We ran GGA-PBEsol on Hg<sub>3</sub>S<sub>2</sub>Te (Cc) (remark: doubtful: two programs disagree under PBEsol) and found that its formation energy is -0.19 eV per atom. We ran LDA on NaAgAl<sub>2</sub>Se<sub>4</sub> (I-4) and found that its formation energy is -0.80 eV per atom. When TiFeP (P-62m) is calculated with PET-OMat-S (machine-learned potential), the formation energy is -1.03 eV per atom. When Zn2GeO4 (I-42d) is calculated with GGA-PBEsol, the formation energy is -1.62 eV per atom. When Rb<sub>3</sub>LuF<sub>6</sub> (C2/m) is calculated with PET-MAD-S 1.6 (machine-learned potential), the formation energy is -3.58 eV per atom. We ran SevenNet-0 (machine-learned potential) on Li<sub>4</sub>Tl<sub>2</sub>Al<sub>2</sub>Se<sub>5</sub>S<sub>3</sub> (P1) and found that its formation energy is -0.90 eV per atom. When MgSc<sub>4</sub>PtCu<sub>2</sub> (R-3m) is calculated with r²SCAN+D3(BJ)-ATM (remark: doubtful: it includes the strain energy of another functional's geometry), the formation energy is -0.50 eV per atom. When ZnHg<sub>4</sub>SeTe<sub>4</sub> (P1) is calculated with MS1 (remark: doubtful: it includes the strain energy of another functional's geometry), the formation energy is -0.28 eV per atom. We ran PET-OMAD-S (machine-learned potential) on TaMo<sub>3</sub>C<sub>2</sub>N<sub>2</sub> (P-6m2) and found that its formation energy is -0.55 eV per atom. We ran r²SCAN on Zr4MnRh3 (P4/mmm) and found that its formation energy is -0.62 eV per atom. When ZrV<sub>3</sub>C<sub>4</sub> (R-3m) is calculated with GGA-PBEsol, the formation energy is -0.55 eV per atom. When Cs3RbTe2Cl8Br4 (P-4m2) is calculated with PET-MAD-S 1.6 (machine-learned potential), the formation energy is -1.48 eV per atom. We ran r²SCAN on Ni<sub>10</sub>AlGaAs<sub>2</sub> (I4/mmm) and found that its formation energy is -0.33 eV per atom. When MoNiB<sub>2</sub> (P2<sub>1</sub>/m) is calculated with mBEEF (remark: doubtful: it includes the strain energy of another functional's geometry), the formation energy is -0.30 eV per atom. When Mo<sub>2</sub>NiPd<sub>11</sub>Zn<sub>2</sub> (I4/mmm) is calculated with BEEF-vdW, the formation energy is -0.20 eV per atom. When Y<sub>3</sub>Ag<sub>2</sub>In (P4/mmm) is calculated with r²SCAN+SOC (remark: doubtful: it includes the strain energy of another functional's geometry), the formation energy is -0.45 eV per atom. We ran r²SCAN+D3(BJ) on a 2D sheet of ThSe<sub>2</sub>Cl<sub>2</sub> (C2/m) (1L) and found that its formation energy is -1.84 eV per atom. We ran vdW-DF2 on ScIn3S6 (P21/m) (remark: doubtful: it includes the strain energy of another functional's geometry) and found that its formation energy is -0.86 eV per atom. When Co7Pt6 (R-3m) is calculated with GGA-PBEsol, the formation energy is -0.01 eV per atom. We ran GGA-PBEsol on MgZr<sub>2</sub>N<sub>3</sub> (Pnma) and found that its formation energy is -1.67 eV per atom. When Ge<sub>5</sub>SSe<sub>3</sub>Te (R3m) is calculated with GGA-PBEsol, the formation energy is -0.21 eV per atom. When Mo2O3 (R-3c) is calculated with HSE (remark: doubtful: it includes the strain energy of another functional's geometry), the formation energy is -1.67 eV per atom. We ran SCAN+rVV10 on CaNiGe (P4/nmm) (remark: doubtful: it includes the strain energy of another functional's geometry) and found that its formation energy is -0.60 eV per atom. We ran GGA-PBEsol on Hf<sub>2</sub>IrPd (C2/m) and found that its formation energy is -0.82 eV per atom. When Na<sub>2</sub>CdSiSe<sub>3</sub>S (Cm) is calculated with r²SCAN, the formation energy is -0.96 eV per atom. When PdCu<sub>19</sub> (P4/mmm) is calculated with MACE-MPA-0 (machine-learned potential), the formation energy is -0.02 eV per atom. When CeNiAl<sub>3</sub>Si (Cm) is calculated with OFR2 (remark: doubtful: it includes the strain energy of another functional's geometry), the formation energy is -0.53 eV per atom. We ran optB88-vdW on Mo<sub>5</sub>Al<sub>3</sub> (I4/mcm) (remark: doubtful: it includes the strain energy of another functional's geometry) and found that its formation energy is -0.11 eV per atom. We ran GGA-PBEsol on Zr<sub>2</sub>Si (dizirconium silicide) (I4/mmm) and found that its formation energy is -0.77 eV per atom. When Zr2Si (I4/mcm) is measured, the formation enthalpy is -210 kJ/mol, or -0.724 eV/atom (298 K). We ran MS-B86bl on tetragonal strontium zirconium trioxide (I4/mcm) and found that its formation energy is -3.22 eV per atom. As measured, SrZrO3 (Pnma) has a formation enthalpy of -1767.3 kJ/mol (298 K). When MnCo3Al2 (P4/mmm) is calculated with PET-OMat-S (machine-learned potential), the formation energy is -0.42 eV per atom. When La2Pd6Al (P-3m1) is calculated with r²SCAN+SOC (remark: doubtful: it includes the strain energy of another functional's geometry), the formation energy is -0.89 eV per atom.